low-density non-crystalline InGaZnO4 (mass density 5.24 g/cm³), O atom (bonded to 2 In and 2 Ga at 1.86 to 2.33 Å), pristine, quenched model 1 by r²SCAN (remark: such values missed their lab check; a learned potential made the glass) → ¹⁷O quadrupolar coupling constant C_Q -4.02 MHz, quadrupole asymmetry parameter η 0.66